Calculated properties

third transition state in the aqueous cleavage of the Si-F bond of Si(OH)3-F by water, 4 further explicit waters, in pure water, associative path; at this point: Si-F breaks; ωB97M-V/SMD//B3LYP-D4; bond order (Wiberg) of the Si–F linkage to the departing fragment: 0.20; IAO atomic charge at the Si centre: 1.92 e; IAO-derived partial atomic charge on the F being displaced: -0.71 e